First-principles data

cyclic adsorbate cyclo[CCHCHCHCH] on a Mo(110) slab by rev-vdW-DF2 -> net Bader charge of the adsorbate -0.98 e, ΔΦ (after minus before adsorption) at one adsorbate per 1.12 nm² -0.52 eV, wavenumber of the stiffest harmonic adsorbate mode 3118 1/cm
Ti(OMe)4 adsorbed on bare Cu(111), not dissociated, surface concentration 1.14E14 cm-2 by r²SCAN+rVV10 -> net Bader charge of the adsorbate -0.11 e, adsorbate-induced work-function shift, Δφ -1.28 eV
ZnMe2 adsorbed on Si(100)-(2×1), with one H on each dimer atom, not dissociated, surface concentration 0.85E14 cm-2 by r²SCAN+rVV10 (remark: at best metastable, as a reacted form is lower in r2SCAN+rVV10) -> net Bader charge of the adsorbate -0.02 e, adsorption-induced change in vacuum level, ΔE_vac 0.03 eV
cyclo-[C(C(CH)(CH2))CCHC(CH3)CHCH] on Ru(10-15) by rev-vdW-DF2 -> net Bader charge of the adsorbate -1.17 e, ΔΦ (after minus before adsorption) at one adsorbate per 1.69 nm² -0.59 eV, wavenumber of the stiffest harmonic adsorbate mode 3075 1/cm
Ti(CH3)(NH2)Cp2 adsorbed on N/Ti-terminated TiN(100) by rev-vdW-DF2 -> net Bader charge of the adsorbate -0.25 e, ΔΦ (after minus before adsorption) at one adsorbate per 1.34 nm² -0.43 eV, wavenumber of the stiffest harmonic adsorbate mode 3424 1/cm
MeOH adsorbed on amorphous SiO2 with 4.1 OH per nm², not dissociated, surface concentration 0.69E14 cm-2 by r²SCAN+rVV10 (remark: one small patch, and a learned potential made the glass; the surface is metastable, as it has a lower form) -> net Bader charge of the adsorbate 0.03 e, adsorption-induced change in vacuum level, ΔE_vac -0.06 eV
TiCp(OMe)3 adsorbed on hydroxylated α-Al2O3(0001), with 15.3 bridging OH per nm², coverage 0.73 per nm², intact by r²SCAN+rVV10 -> net Bader charge of the adsorbate 0.01 e, adsorption-induced change in vacuum level, ΔE_vac -0.56 eV
CH adsorbed on the (110) facet of tetragonal-phase MoSi2 terminated by molybdenum and silicon by rev-vdW-DF2 -> net Bader charge of the adsorbate -1.76 e, ΔΦ (after minus before adsorption) at one adsorbate per 1.25 nm² -0.06 eV, wavenumber of the stiffest harmonic adsorbate mode 3021 1/cm
adsorbed HfBr4 on 4H-SiC(0001):OH with every surface Si site bearing one OH, not dissociated, surface concentration 1.02E14 cm-2 by r²SCAN+rVV10 (remark: an idealized termination) -> net Bader charge of the adsorbate 0.02 e, adsorption-induced change in vacuum level, ΔE_vac 1.97 eV
Ru(CH3NC(CH3)NCH2) adsorbed on Ru/Si-terminated CsCl-type RuSi(110) by rev-vdW-DF2 -> net Bader charge of the adsorbate -0.82 e, ΔΦ (after minus before adsorption) at one adsorbate per 0.97 nm² -1.42 eV, wavenumber of the stiffest harmonic adsorbate mode 3065 1/cm
C2H2 adsorbed on fluorinated monoclinic HfO2(-111), with 18.3 F per nm², coverage 0.76 per nm², intact by r²SCAN+rVV10 (remark: the surface is metastable, as it has a lower form; some Bader basins are ill defined) -> net Bader charge of the adsorbate 0.05 e
CoCp2 adsorbed on bare Co(0001), coverage 1.19 per nm², intact by r²SCAN+rVV10 (remark: partly dissociated, with a bond stretched by over 18%; at best metastable, as a reacted form is lower in r2SCAN+rVV10) -> net Bader charge of the adsorbate -0.69 e, adsorbate-induced work-function shift, Δφ -1.46 eV, size of the Hirshfeld-partitioned spin moment on the adsorbed species 1.93 μB
SiCl2SiCl3 adsorbed on Si-terminated IrSi(011) (axes b < a < c) by rev-vdW-DF2 (remark: some starts fell apart, so it may be short-lived) -> net Bader charge of the adsorbate -0.03 e, ΔΦ (after minus before adsorption) at one adsorbate per 1.57 nm² 0.07 eV, wavenumber of the stiffest harmonic adsorbate mode 554 1/cm
1,3-dimethylimidazol-2-ylidene adsorbed on Si0.5Ge0.5(100)-(2×1), with one H on each dimer atom, not dissociated, surface concentration 0.82E14 cm-2 by r²SCAN+rVV10 (remark: one random arrangement of the alloy; at best metastable, as a reacted form is lower in r2SCAN+rVV10; a bond of the surface opens) -> net Bader charge of the adsorbate -0.04 e, adsorption-induced change in vacuum level, ΔE_vac -1.66 eV
WO(CH3)F3/W(110) adsorption system by rev-vdW-DF2 (remark: some starts fell apart, so it may be short-lived) -> net Bader charge of the adsorbate -1.77 e, ΔΦ (after minus before adsorption) at one adsorbate per 1.14 nm² -0.02 eV, wavenumber of the stiffest harmonic adsorbate mode 3040 1/cm
star-C4 adsorbed on Ni/Si-terminated NiSi(111), star-C4: three bare carbon atoms around a fourth by rev-vdW-DF2 (remark: the surface itself rearranges) -> net Bader charge of the adsorbate -3.94 e, ΔΦ (after minus before adsorption) at one adsorbate per 1.16 nm² -0.01 eV, wavenumber of the stiffest harmonic adsorbate mode 1173 1/cm
atomic P adsorbed on Ni-terminated δ-Ni2Si(100) (axes b < a < c) by rev-vdW-DF2 (remark: the surface itself rearranges) -> net Bader charge of the adsorbate -0.46 e, ΔΦ (after minus before adsorption) at one adsorbate per 1.05 nm² 0.09 eV, wavenumber of the stiffest harmonic adsorbate mode 316 1/cm
GaEt3 adsorbed on a free monolayer of WSe2, not dissociated, surface concentration 0.66E14 cm-2 by r²SCAN+rVV10 -> net Bader charge of the adsorbate -0.05 e, adsorption-induced change in vacuum level, ΔE_vac 0.02 eV
atomic H adsorbed on hydroxylated monoclinic ZrO2(001), with 7.5 bridging OH per nm², coverage 0.93 per nm² by r²SCAN+rVV10 -> net Bader charge of the adsorbate 0.59 e, adsorption-induced change in vacuum level, ΔE_vac -0.38 eV, size of the Hirshfeld-partitioned spin moment on the adsorbed species 0.00 μB
Al(CH3CH(CH2)CH3)Cl(ads) on CoAl(110) (Al/Co-terminated) by rev-vdW-DF2 -> net Bader charge of the adsorbate 0.49 e, ΔΦ (after minus before adsorption) at one adsorbate per 0.91 nm² -0.33 eV, wavenumber of the stiffest harmonic adsorbate mode 2994 1/cm
CNH adsorbed on Rh(111) precovered with 4.0 C per nm², 1.01 nm² cell by rev-vdW-DF2 -> net Bader charge of the adsorbate -0.19 e, ΔWF on adsorption -0.31 eV, wavenumber of the stiffest harmonic adsorbate mode 3454 1/cm
(CH3)2AlCl adsorbed on unterminated Cu2O(111), not dissociated, surface concentration 0.81E14 cm-2 by r²SCAN+rVV10 (remark: the surface is metastable, as it has a lower form; at best metastable, as a reacted form is lower in r2SCAN+rVV10) -> net Bader charge of the adsorbate 0.30 e, adsorption-induced change in vacuum level, ΔE_vac -0.36 eV
SiH4 on P-dimer-terminated InP(100)-(2×2) with an H coverage of one per dimer, not dissociated, surface concentration 0.72E14 cm-2 by r²SCAN+rVV10 -> net Bader charge of the adsorbate -0.02 e, adsorption-induced change in vacuum level, ΔE_vac -0.08 eV
Hf(NMe2)4 adsorbed on bare rutile SnO2(110), not dissociated, surface concentration 0.78E14 cm-2 by r²SCAN+rVV10 (remark: the gap nearly closes, so it's sensitive to the cell and method) -> net Bader charge of the adsorbate 1.00 e, adsorption-induced change in vacuum level, ΔE_vac -2.64 eV, size of the Hirshfeld-partitioned spin moment on the adsorbed species 1.01 μB
Ir(EtCp)(cod) adsorbed on Ir(111) precovered with 0.6 (EtCp) per nm², 1.61 nm² cell, cod: 1,5-cyclooctadiene by rev-vdW-DF2 -> net Bader charge of the adsorbate 0.09 e, ΔWF on adsorption -0.54 eV, wavenumber of the stiffest harmonic adsorbate mode 3148 1/cm
CH2CN/RuAl(100) (Al-terminated) by rev-vdW-DF2 -> net Bader charge of the adsorbate -2.36 e, ΔΦ (after minus before adsorption) at one adsorbate per 1.07 nm² 0.32 eV, wavenumber of the stiffest harmonic adsorbate mode 3064 1/cm
BuSH adsorbed on bare anatase TiO2(101), coverage 0.86 per nm², intact by r²SCAN+rVV10 -> net Bader charge of the adsorbate 0.12 e, adsorption-induced change in vacuum level, ΔE_vac -0.68 eV
C5H5N adsorbed on clean Pt(111), not dissociated, surface concentration 0.94E14 cm-2 by r²SCAN+rVV10 -> net Bader charge of the adsorbate -0.02 e, adsorbate-induced work-function shift, Δφ -1.12 eV
COH on the mixed silicon/titanium-terminated Ti5Si3 (0001) surface by rev-vdW-DF2 (remark: the program warned about an electronic state) -> net Bader charge of the adsorbate -1.13 e, ΔΦ (after minus before adsorption) at one adsorbate per 1.44 nm² -0.16 eV, wavenumber of the stiffest harmonic adsorbate mode 3496 1/cm
Ta(HCl)(NH)Cl4 adsorbed on N-terminated ε-TaN(10-11) by rev-vdW-DF2 -> net Bader charge of the adsorbate -1.26 e, ΔΦ (after minus before adsorption) at one adsorbate per 1.12 nm² -0.03 eV, wavenumber of the stiffest harmonic adsorbate mode 3265 1/cm
AlMeCl2 adsorbed on bare NiAl(110), not dissociated, surface concentration 1.08E14 cm-2 by r²SCAN+rVV10 -> net Bader charge of the adsorbate -0.22 e, adsorbate-induced work-function shift, Δφ 0.12 eV
PO/Al3Ta(110) (Al-terminated) by rev-vdW-DF2 -> net Bader charge of the adsorbate -1.73 e, ΔΦ (after minus before adsorption) at one adsorbate per 1.4 nm² 0.43 eV, wavenumber of the stiffest harmonic adsorbate mode 691 1/cm